Simulation summary

formula  space group  system  functional  remark  log10 of the vacancies per host atom needed to trap half of the F (100 °C)  log10 of the vacancies per host atom needed to trap half of the F (400 °C)  log10 of the vacancies per host atom needed to trap half of the F (800 °C)
orthorhombic molybdenum mononitride  Pnma  bound F–vacancy pair, with the vacancy on the Mo site,  r2SCAN+rVV10 on rescaled r2SCAN geometries  not checked against measurements  -29.3  -16.5  -10.5
tetragonal Ta₄N₃  I4/mmm  bound F–vacancy pair, with the vacancy on the N site,, minimum-energy site among the crystallographically distinct N positions  r²SCAN  not checked against measurements; includes the vacancy's move to another kind of site  -14.9  -8.2  -5.0